First-principles data

formation of trigonal bipyramidal [MoO2F2(H2O)] (singlet) from distorted octahedral [MoO2F2(H2O)2] (singlet) in water, equation balanced using liquid H2O by LC-ωPBE-D3(BJ)/SMD//B3LYP-D4 with no outer waters (remark: not checked against measurements) -> ΔG⦵ at 25 °C 11.3 kJ mol⁻¹
aqueous conversion of [LaCl(H2O)7]²⁺ (square antiprismatic, singlet) to [LaCl(H2O)6]²⁺ (capped octahedral, singlet), equation balanced using liquid H2O by PBE0-D3(BJ)/SMD//B3LYP-D4 with no outer waters (remark: not checked against measurements) -> ΔG⦵ at 25 °C 4.6 kJ mol⁻¹
aqueous conversion of [Sn(C2O4)(H2O)2] (distorted seesaw, singlet, ligand bound by 2 carboxyl O) to [Sn(C2O4)(H2O)] (trigonal pyramidal, singlet, ligand bound by 2 carboxyl O), balanced by liquid water; ligand, in any protonation state: oxalate by LC-ωPBE-D3(BJ)/SMD//B3LYP-D4 with no outer waters (remark: not checked against measurements) -> ΔG⦵ at 25 °C 1.6 kJ mol⁻¹
aqueous conversion of [NbO(NO3)(OH)2(H2O)2] (distorted octahedral, singlet, ligand bound by 1 O) to [NbO(NO3)(OH)2(H2O)] (octahedral, singlet, ligand bound by 2 O), balanced by liquid water; ligand, in any protonation state: nitrate by ωB97M-V/SMD//B3LYP-D4 with no outer waters (remark: not checked against measurements) -> ΔG⦵ at 25 °C -0.3 kJ mol⁻¹
aqueous conversion of [Fe(C2O4)(H2O)4] (octahedral, quintet, ligand bound by 2 carboxyl O) to [Fe(C2O4)(H2O)3] (trigonal bipyramidal, quintet, ligand bound by 2 carboxyl O), balanced by liquid water; ligand, in any protonation state: oxalate by r2SCAN-D4/SMD//B3LYP-D4 with no outer waters (remark: not checked against measurements) -> ΔG⦵ at 25 °C 13.3 kJ mol⁻¹
aqueous conversion of [In(C2H7NO)2(H2O)2]³⁺ (distorted octahedral, singlet, ligand bound by 2 alcohol OH and 2 amine N, protonated at coordinated alcohol O ×2) to [In(C2H7NO)2(H2O)4]³⁺ (pentagonal bipyramidal, singlet, ligand bound by 1 alcohol OH and 2 amine N, protonated at alcohol O and coordinated alcohol O), balanced by liquid water; ligand, in any protonation state: ethanolamine by LC-ωPBE-D3(BJ)/SMD//B3LYP-D4 with no outer waters (remark: not checked against measurements) -> ΔG⦵ at 25 °C 36.8 kJ mol⁻¹
the aqueous conversion of [Si(C2HO4)(OH)3(H2O)] (trigonal bipyramidal, singlet, ligand bound by 1 carboxyl O, protonated at carboxyl O) to [Si(C2HO4)(OH)3] (tetrahedral, singlet, ligand bound by 1 carboxyl O, protonated at carboxyl O), balanced by liquid water; ligand, in any protonation state: oxalate by ωB97M-V/SMD//B3LYP-D4 with no outer waters (remark: not checked against measurements) -> ΔG⦵ at 25 °C -20.8 kJ mol⁻¹
aqueous conversion of [In(CHN4)(H2O)5]²⁺ (octahedral, singlet, ligand bound by 1 ring N) to [In(CHN4)(H2O)6]²⁺ (pentagonal bipyramidal, singlet, ligand bound by 1 ring N), balanced by liquid water; ligand, in any protonation state: tetrazolate by ωB97M-V/SMD//B3LYP-D4 with no outer waters (remark: not checked against measurements) -> ΔG⦵ at 25 °C 10.2 kJ mol⁻¹
aqueous conversion of [Bi(H3SiO4)(H2O)7]²⁺ (dodecahedral, singlet, ligand bound by 1 O, protonated at O ×3) to [Bi(H3SiO4)(H2O)6]²⁺ (pentagonal bipyramidal, singlet, ligand bound by 1 O, protonated at O ×3), balanced by liquid water; ligand, in any protonation state: silicate by PBE0-D3(BJ)/SMD//B3LYP-D4 with no outer waters (remark: not checked against measurements) -> ΔG⦵ at 25 °C 3.1 kJ mol⁻¹
aqueous conversion of [FeF2(OH)(H2O)]⁻ (distorted tetrahedral, quintet) to [FeF2(OH)]⁻ (trigonal planar, quintet), equation balanced using liquid H2O by ωB97M-V/SMD//B3LYP-D4 with no outer waters (remark: not checked against measurements) -> ΔG⦵ at 25 °C -8.3 kJ mol⁻¹
aqueous conversion of [MoO2(C2H5O2)(OH)(H2O)] (distorted octahedral, singlet, ligand bound by 1 alcohol O and 1 alcohol OH, protonated at coordinated alcohol O) to [MoO2(C2H5O2)(OH)] (trigonal bipyramidal, singlet, ligand bound by 1 alcohol O and 1 alcohol OH, protonated at coordinated alcohol O), balanced by liquid water; ligand, in any protonation state: ethylene glycol by r2SCAN-D4/SMD//B3LYP-D4 with no outer waters (remark: not checked against measurements) -> ΔG⦵ at 25 °C 2.6 kJ mol⁻¹
the aqueous conversion of [CrF2(H2O)3] (square pyramidal, quintet) to [CrF2(H2O)4] (octahedral, quintet), balanced by liquid water by LC-ωPBE-D3(BJ)/SMD//B3LYP-D4 with no outer waters (remark: not checked against measurements) -> ΔG⦵ at 25 °C 14.5 kJ mol⁻¹
aqueous conversion of [Cu(CH2N5)2(H2O)3] (square pyramidal, doublet, ligand bound by 2 ring N) to [Cu(CH2N5)2(H2O)2] (square planar, doublet, ligand bound by 2 ring N), balanced by liquid water; ligand, in any protonation state: 5-aminotetrazolate by LC-ωPBE-D3(BJ)/SMD//B3LYP-D4 with no outer waters (remark: not checked against measurements) -> ΔG⦵ at 25 °C 4.5 kJ mol⁻¹
aqueous conversion of [Y(C2H4NO2)(H2O)6]²⁺ (dodecahedral, singlet, ligand bound by 1 amine N and 1 carboxyl O) to [Y(C2H5NO2)(OH)(H2O)7]²⁺ (capped square antiprismatic, singlet, ligand bound by 1 carboxyl O, protonated at amine N), balanced by liquid water; ligand, in any protonation state: glycinate by ωB97M-V/SMD//B3LYP-D4 with no outer waters (remark: not checked against measurements) -> ΔG⦵ at 25 °C 31.9 kJ mol⁻¹
the aqueous conversion of [RuF2(OH)2(H2O)2] (octahedral, triplet) to [RuF2(OH)2(H2O)2] (octahedral, singlet) by LC-ωPBE-D3(BJ)/SMD//B3LYP-D4 with no outer waters (remark: not checked against measurements) -> ΔG⦵ at 25 °C 54.1 kJ mol⁻¹
aqueous conversion of [MoF2(OH)2(H2O)2] (distorted octahedral, triplet) to [MoF2(OH)2(H2O)] (trigonal bipyramidal, triplet), equation balanced using liquid H2O by PBE0-D3(BJ)/SMD//B3LYP-D4 with no outer waters (remark: not checked against measurements) -> ΔG⦵ at 25 °C 1.1 kJ mol⁻¹
aqueous conversion of [TiO(H2O)5]²⁺ (octahedral, singlet) to [Ti(OH)2(H2O)4]²⁺ (octahedral, singlet), equation balanced using liquid H2O by LC-ωPBE-D3(BJ)/SMD//B3LYP-D4 with no outer waters (remark: not checked against measurements) -> ΔG⦵ at 25 °C 15.5 kJ mol⁻¹
the aqueous conversion of [Bi(NH3)2(OH)(H2O)3]²⁺ (roughly octahedral, singlet) to [Bi(NH3)2(OH)(H2O)2]²⁺ (square pyramidal, singlet), balanced by liquid water by PBE0-D3(BJ)/SMD//B3LYP-D4 with no outer waters (remark: not checked against measurements) -> ΔG⦵ at 25 °C -2.7 kJ mol⁻¹
aqueous conversion of [Ni(HPO4)(H2O)5] (octahedral, triplet, ligand bound by 1 phosphoryl O, protonated at phosphoryl O) to [Ni(HPO4)(H2O)4] (octahedral, triplet, ligand bound by 2 phosphoryl O, protonated at phosphoryl O), balanced by liquid water; ligand, in any protonation state: phosphate by r2SCAN-D4/SMD//B3LYP-D4 with no outer waters (remark: not checked against measurements) -> ΔG⦵ at 25 °C 17.9 kJ mol⁻¹
aqueous conversion of [In(C2H3O3)(H2O)4]²⁺ (octahedral, singlet, ligand bound by 1 alcohol OH and 1 carboxyl O, protonated at coordinated alcohol O) to [In(C2H3O3)(H2O)6]²⁺ (dodecahedral, singlet, ligand bound by 1 alcohol OH and 1 carboxyl O, protonated at coordinated alcohol O), balanced by liquid water; ligand, in any protonation state: glycolate by ωB97M-V/SMD//B3LYP-D4 with no outer waters (remark: not checked against measurements) -> ΔG⦵ at 25 °C 20.3 kJ mol⁻¹
aqueous conversion of [BF(OH)2(H2O)] (tetrahedral, singlet) to [BF(OH)2] (trigonal planar, singlet), equation balanced using liquid H2O by ωB97M-V/SMD//B3LYP-D4 with 12 explicit outer waters and a learned potential's vibrations (remark: not checked against measurements; unsure by about 10 kJ/mol) -> ΔG⦵ at 25 °C 6.0 kJ mol⁻¹
the aqueous conversion of [Ni(H2P2O7)(H2O)5] (octahedral, triplet, ligand bound by 1 phosphoryl O, protonated at phosphoryl O ×2) to [Ni(H2P2O7)(H2O)4] (octahedral, triplet, ligand bound by 2 phosphoryl O, protonated at phosphoryl O ×2), balanced by liquid water; ligand, in any protonation state: pyrophosphate by PBE0-D3(BJ)/SMD//B3LYP-D4 with no outer waters (remark: not checked against measurements) -> ΔG⦵ at 25 °C -6.9 kJ mol⁻¹
aqueous conversion of [Bi(C4H4O6)(H2O)5]⁺ (distorted pentagonal bipyramidal, singlet, ligand bound by 1 alcohol O and 1 carboxyl O, protonated at alcohol O and carboxyl O) to [Bi(C4H4O6)(H2O)2]⁺ (square pyramidal, singlet, ligand bound by 1 alcohol O, 1 alcohol OH and 1 carboxyl O, protonated at carboxyl O and coordinated alcohol O), balanced by liquid water; ligand, in any protonation state: L-tartrate by PBE0-D3(BJ)/SMD//B3LYP-D4 with no outer waters (remark: not checked against measurements) -> ΔG⦵ at 25 °C 3.6 kJ mol⁻¹
aqueous conversion of [In(C2O4)2(H2O)2]⁻ (distorted octahedral, singlet, ligand bound by 4 carboxyl O) to [In(C2O4)2(H2O)3]⁻ (pentagonal bipyramidal, singlet, ligand bound by 4 carboxyl O), balanced by liquid water; ligand, in any protonation state: oxalate by LC-ωPBE-D3(BJ)/SMD//B3LYP-D4 with no outer waters (remark: not checked against measurements) -> ΔG⦵ at 25 °C 19.6 kJ mol⁻¹
the aqueous conversion of [MoO3(C2H3O2)(C2H4O2)]⁻ (distorted octahedral, singlet, ligand bound by 3 carboxyl O, protonated at carboxyl O) to [MoO2(C2H3O2)2(OH)(H2O)]⁻ (octahedral, singlet, ligand bound by 2 carboxyl O), balanced by liquid water; ligand, in any protonation state: acetate by r2SCAN-D4/SMD//B3LYP-D4 with no outer waters (remark: not checked against measurements) -> ΔG⦵ at 25 °C 9.6 kJ mol⁻¹
the aqueous conversion of [Fe(CN)4(H2O)2]⁻ (octahedral, doublet, ligand bound by 4 C) to [Fe(CN)4(H2O)2]⁻ (octahedral, sextet, ligand bound by 4 C), ligand, in any protonation state: cyanide by LC-ωPBE-D3(BJ)/SMD//B3LYP-D4 with no outer waters (remark: not checked against measurements) -> ΔG⦵ at 25 °C 98.7 kJ mol⁻¹
the aqueous conversion of [In(NH3)2(OH)(H2O)3]²⁺ (distorted octahedral, singlet) to [In(NH3)2(OH)(H2O)4]²⁺ (pentagonal bipyramidal, singlet), balanced by liquid water by PBE0-D3(BJ)/SMD//B3LYP-D4 with no outer waters (remark: not checked against measurements) -> ΔG⦵ at 25 °C 25.4 kJ mol⁻¹
the aqueous conversion of [Hf(OH)(H2O)7]³⁺ (dodecahedral, singlet) to [Hf(OH)(H2O)6]³⁺ (pentagonal bipyramidal, singlet), balanced by liquid water by PBE0-D3(BJ)/SMD//B3LYP-D4 with no outer waters (remark: not checked against measurements) -> ΔG⦵ at 25 °C 0.0 kJ mol⁻¹
aqueous conversion of [In(HS)(H2O)5]²⁺ (distorted octahedral, singlet) to [In(HS)(H2O)4]²⁺ (trigonal bipyramidal, singlet), balanced by liquid water; ligand, in any protonation state: sulfide by r2SCAN-D4/SMD//B3LYP-D4 with no outer waters (remark: not checked against measurements) -> ΔG⦵ at 25 °C 25.0 kJ mol⁻¹
aqueous conversion of [Hg(C2O4)(H2O)3] (trigonal bipyramidal, singlet, ligand bound by 2 carboxyl O) to [Hg(C2HO4)(OH)(H2O)2] (seesaw, singlet, ligand bound by 1 carboxyl O, protonated at carboxyl O), balanced by liquid water; ligand, in any protonation state: oxalate by ωB97M-V/SMD//B3LYP-D4 with 12 explicit outer waters and a learned potential's vibrations (remark: not checked against measurements; unsure by about 10 kJ/mol) -> ΔG⦵ at 25 °C 33.0 kJ mol⁻¹
aqueous conversion of [In(H2P2O7)(H2O)5]⁺ (octahedral, singlet, ligand bound by 1 phosphoryl O, protonated at phosphoryl O ×2) to [In(H2P2O7)(H2O)4]⁺ (octahedral, singlet, ligand bound by 2 phosphoryl O, protonated at phosphoryl O ×2), balanced by liquid water; ligand, in any protonation state: pyrophosphate by PBE0-D3(BJ)/SMD//B3LYP-D4 with no outer waters (remark: not checked against measurements) -> ΔG⦵ at 25 °C -3.7 kJ mol⁻¹
aqueous conversion of [Cu(HO2)3(H2O)]⁻ (square planar, doublet, ligand bound by 3 O, protonated at O ×3) to [Cu(HO2)3]⁻ (T-shaped, doublet, ligand bound by 3 O, protonated at O ×3), balanced by liquid water; ligand, in any protonation state: peroxide by ωB97M-V/SMD//B3LYP-D4 with no outer waters (remark: not checked against measurements) -> ΔG⦵ at 25 °C 15.8 kJ mol⁻¹